Simulation summary

r2SCAN+rVV10 on rev-vdW-DF2 geometries gives an ordered monolayer of the phosphonic acid C4H11O3P (R-PO(OH)2 → RPO3* + H2, R = butyl) on bare Mo(110) surface (4.09 molecules per nm², 2 per cell) (remark: not checked against measurements) a per-molecule reaction energy ΔEr (from the uncoated surface and gaseous reactant, ΔEr < 0 favorable) of -3.70 eV and a substrate work function before coating of 4.77 eV.
optB88-vdW on rev-vdW-DF2 geometries predicts that an ordered monolayer of the amine C12H27N (R-NH2 → RNH2*, R = dodecyl) on bare monoclinic ZrO2(-111) (2.25 molecules per nm², 1 per cell) (remark: not checked against measurements) has a per-molecule reaction energy ΔEr (from the uncoated surface and gaseous reactant, ΔEr < 0 favorable) of -2.67 eV.
r2SCAN+rVV10 on rev-vdW-DF2 geometries predicts that an ordered monolayer of the amine C6H7N (R-NH2 → RNH2*, R = phenyl) on anatase-type TiO₂ with a clean exposed (101) plane (3.45 molecules per nm², 2 per cell) (remark: not checked against measurements) has a per-molecule reaction energy ΔEr (from the uncoated surface and gaseous reactant, ΔEr < 0 favorable) of -1.48 eV.
r2SCAN+rVV10 on rev-vdW-DF2 geometries predicts that an ordered monolayer of the aminosilane C15H35NSi (O-H* + R-SiMe2(NMe2) → O-SiMe2R* + HNMe2, R = undecyl) on hydroxylated α-quartz SiO₂(0001) (9.7 geminal silanols/nm²) (3.25 molecules per nm², 2 per cell) (remark: not checked against measurements) has a per-molecule reaction energy ΔEr (from the uncoated surface and gaseous reactant, ΔEr < 0 favorable) of -0.93 eV.
rev-vdW-DF2 gives an ordered monolayer of the carboxylic acid C5H10O2 (R-COOH → RCOO* + ½ H2, R = butyl) on bare Cu(100) surface (5.26 molecules per nm², 2 per cell) (remark: not checked against measurements) a per-molecule reaction energy ΔEr (from the uncoated surface and gaseous reactant, ΔEr < 0 favorable) of -1.20 eV, a monolayer formation energy per unit area from the uncoated surface and the gas (negative if favourable) of -6.3 eV/nm² and a substrate work function before coating of 4.81 eV.
optB88-vdW on rev-vdW-DF2 geometries predicts that an ordered monolayer of the phosphonic acid C11H25O4P (R-PO(OH)2 → RPO3H* + H*, R = 11-hydroxyundecyl, H* on a surface anion) on clean monoclinic WO₃(001) (1.84 molecules per nm², 1 per cell) (remark: not checked against measurements; protons moved, so the layer isn't quite the equation's product) has a per-molecule reaction energy ΔEr (from the uncoated surface and gaseous reactant, ΔEr < 0 favorable) of -3.29 eV.
optB88-vdW on rev-vdW-DF2 geometries predicts that an ordered monolayer of the phosphonic acid C12H27O3P (R-PO(OH)2 → RPO3H* + H*, R = dodecyl, H* on a surface anion) on clean monoclinic HfO₂(001) (3.79 molecules per nm², 1 per cell) (remark: not checked against measurements; includes a rearrangement of the surface) has a per-molecule reaction energy ΔEr (from the uncoated surface and gaseous reactant, ΔEr < 0 favorable) of -4.88 eV.
BEEF-vdW on rev-vdW-DF2 geometries gives an ordered monolayer of the thiol C12H10S (R-SH → RS* + ½ H2, R = biphenyl-4-yl) on bare Ru(0001) surface (4.54 molecules per nm², 2 per cell) (remark: not checked against measurements) a per-molecule reaction energy ΔEr (from the uncoated surface and gaseous reactant, ΔEr < 0 favorable) of -2.06 eV and a substrate work function before coating of 5.23 eV.
optB88-vdW on rev-vdW-DF2 geometries gives an ordered monolayer of the amine C6H7N (R-NH2 → RNH2*, R = phenyl) on unfunctionalized Cu₂O(111) (4.84 molecules per nm², 3 per cell) (remark: not checked against measurements; a non-stoichiometric surface may be more stable; not every molecule is bonded to the surface; includes a rearrangement of the surface) a per-molecule reaction energy ΔEr (from the uncoated surface and gaseous reactant, ΔEr < 0 favorable) of -1.52 eV.
optB88-vdW on rev-vdW-DF2 geometries gives an ordered monolayer of the phosphonic acid C11H23O3P (R-PO(OH)2 → RPO3H* + ½ H2, R = undec-10-enyl) on bare Co(0001) surface (3.17 molecules per nm², 1 per cell) (remark: not checked against measurements) a per-molecule reaction energy ΔEr (from the uncoated surface and gaseous reactant, ΔEr < 0 favorable) of -2.94 eV.
rev-vdW-DF2 predicts that an ordered monolayer of the thiol C8H18S (R-SH → RS* + ½ H2, R = octyl) on bare Rh(111) surface (4.6 molecules per nm², 2 per cell) (remark: not checked against measurements) has a per-molecule reaction energy ΔEr (from the uncoated surface and gaseous reactant, ΔEr < 0 favorable) of -2.55 eV, a monolayer formation energy per unit area from the uncoated surface and the gas (negative if favourable) of -11.7 eV/nm² and a substrate work function before coating of 5.46 eV.
rev-vdW-DF2 predicts that an ordered monolayer of the amine C4H11N (R-NH2 → RNH2*, R = butyl) on bare W(110) surface (3.54 molecules per nm², 1 per cell) (remark: not checked against measurements) has a per-molecule reaction energy ΔEr (from the uncoated surface and gaseous reactant, ΔEr < 0 favorable) of -1.47 eV, a monolayer formation energy per unit area from the uncoated surface and the gas (negative if favourable) of -5.2 eV/nm² and a substrate work function before coating of 5.06 eV.
rev-vdW-DF2 gives an ordered monolayer of the phosphonic acid C2H7O3P (R-PO(OH)2 → RPO3H* + ½ H2, R = ethyl) on unfunctionalized TiN(100) (3.2 molecules per nm², 2 per cell) (remark: not checked against measurements) a per-molecule reaction energy ΔEr (from the uncoated surface and gaseous reactant, ΔEr < 0 favorable) of -3.22 eV, a monolayer formation energy per unit area from the uncoated surface and the gas (negative if favourable) of -10.3 eV/nm² and a substrate work function before coating of 3.18 eV.
optB88-vdW on rev-vdW-DF2 geometries predicts that an ordered monolayer of the alkyne C6H10 (Si-H* + R-C≡CH → Si-CH=CHR*, R = butyl) on Si(111), with one H on each top Si atom (3.13 molecules per nm², 2 per cell) (remark: not checked against measurements) has a per-molecule reaction energy ΔEr (from the uncoated surface and gaseous reactant, ΔEr < 0 favorable) of -2.39 eV.
BEEF-vdW on rev-vdW-DF2 geometries predicts that an ordered monolayer of the amine C10H6F17N (R-NH2 → RNH2*, R = 1H,1H,2H,2H-perfluorodecyl) on clean α-Al₂O₃(0001) surface (3.41 molecules per nm², 2 per cell) (remark: not checked against measurements) has a per-molecule reaction energy ΔEr (from the uncoated surface and gaseous reactant, ΔEr < 0 favorable) of -2.14 eV.
optB88-vdW on rev-vdW-DF2 geometries gives an ordered monolayer of the aminosilane C10H17NSi (O-H* + R-SiMe2(NMe2) → O-SiMe2R* + HNMe2, R = phenyl) on (0001)-oriented β-Si₃N₄ functionalized with OH (6.0 nm⁻²) and NH (6.0 nm⁻²) (2 molecules per nm², 1 per cell) (remark: not checked against measurements) a per-molecule reaction energy ΔEr (from the uncoated surface and gaseous reactant, ΔEr < 0 favorable) of -1.41 eV.